Simulation summary

According to r2SCAN, FrAgF5 [C2/m] (+2% biaxial strain in the (010) plane) (remark: without LO-TO splitting) has a highest phonon wavenumber at q = 0 (without LO–TO splitting) of 600 1/cm.

At the r2SCAN+rVV10 level, CsCl-type RhIn [Pm3̄m] ((001) plane strained biaxially by -3%, remaining dimensions unchanged) shows a theoretical band gap of 0.00 eV.